Computed values

Compound & Symmetry & Functional & Result \\
\hline
Ti2Nb4In3C3 & C2/c & DFT-r2SCAN & volume 16 Å³/atom \\
Sr$_8$P$_5$Te & I$\bar{4}$ & r2SCAN+rVV10 & states at the Fermi level per eV per atom of its element (Sr 4d) 0.20; states at the Fermi level per eV per atom of its element (P 3p) 1.23; states at the Fermi level per eV per atom of its element (Te 5s) 0.005; states at the Fermi level per eV per atom of its element (Te 5p) 0.20 \\